Simulation summary

SiH3Cl adsorbed on Co/Si-terminated CoSi(100) precovered with 1.3 iPr-amd per nm², 1.56 nm² cell, iPr-amd: N,N'-diisopropylacetamidinate | rev-vdW-DF2 (remark: it may split as it lands) | nearest-neighbour Si_ads–Co_surf distance 2.21 Å | nearest-neighbour H_ads–Co_surf distance 1.53 Å | nearest-neighbour Cl_ads–Co_surf distance 2.37 Å | r_max(Si–H), adsorbate-internal bonds 1.83 Å | r(Si–Cl) within the adsorbate 2.30 Å